Simulation summary

Pt2Ni3, (100) slab, about 8 Å thick ({211} on the underlying cubic axes), with Au for the outermost Pt | DFT (PBEsol) | total magnetic moment per atom 0.5 Bohr magnetons per atom
CoZn4O5 in Immm | DFT (PBE) | volume per atom 10 Å³ per atom